* quadruple perovskite SrCu3Fe4O12 [Im-3]: r2SCAN meta-GGA calculated band-gap energy 0.00 eV
* SiS1.5Se0.5 [Ibam], random alloy: HSE06 hybrid DFT calculated band-gap energy 3.43 eV